Simulation summary

compound; symmetry; functional; net magnetic moment μ [μB/atom]
Ba5Pd4S2; Immm; GGA-PBEsol; 0.0
NiScLiSi; F-43m; r²SCAN; 0.0